Simulation summary

crystal; symmetry; system; functional; remark; theoretical band-gap energy [eV]; observed
ZrHf5N6; No. 10; +2% biaxial strain in the (001) plane, other dimensions held; r2SCAN; -; 0.00; -
ordered PbS0.75Se0.25; No. 166; -2.4% uniaxial strain along [0001]; PBE; -; 0.26; -
ZrSrO3; No. 99; at 3 GPa; PBE; -; 3.38; -
AlGaInN3; No. 156; -; HSE06@PBE; -; 1.56; -
CrLiS2; No. 12; -; LDA; -; 0.58; -
Sc2InN3; P-3m1; -; HSE06; -; 2.15; -
CoFeMn; No. 107; -1% uniaxial strain along [110]; vdW-DF-cx; doubtful; 0.00; -
t-HfO2; -; -1.5% biaxial strain in the (110) plane; HSE06@PBE; -; 6.42; unstrained HfO2 (monoclinic, P21/c): band gap 5.7 eV